Simulation summary

| Compound | Symmetry | System | Theory | γ_surf [J/m^2] |
|---|---|---|---|---|
| ScHf5Si4 | Amm2, orthorhombic | (010) surface | DFT (r2SCAN) | 2.24 |
| LaCrSe3 | Pnma | (103) surface | r2SCAN+rVV10 | 0.95 |
| FeOF | P4_2/m, tetragonal | (100) surface | r2SCAN+U | 0.47 |
| Mg2Ge2As3P | C2 | (30-1) surface | r2SCAN+rVV10 | 0.83 |
| HfSeS | P3m1, trigonal | (10-13) surface | r2SCAN+rVV10 | 0.54 |
| Zr3PtC | Cmcm, orthorhombic | (001) surface | DFT (r2SCAN) | 2.11 |
| Sr2ZnAl3 | Cm, monoclinic | (20-1) surface | DFT-PBEsol | 0.65 |
| Li2BeI4 | I-42m, tetragonal | (110) surface | r2SCAN+rVV10 | 0.23 |